Computed values

trigonal Al$_{2}$GaN$_{4}$Sc (space group P3m1, No. 156) was studied in DFT-PBE, where its harmonic mean of the directional hole effective masses equals 0.656 m_0, its G$_{Hill}$ equals 75.06 GPa, its aggregate Young's modulus Y (VRH) equals 196.0 GPa, its elastic tensor component C$_{11}$ equals 299.6 GPa and its elastic tensor component C$_{12}$ equals 108.6 GPa.
orthorhombic N$_{2}$OTi$_{2}$ (space group Cmc2$_{1}$, No. 36) was studied in PW91 (remark: doubtful), where its harmonic mean of the directional hole effective masses equals 1.837 m_0.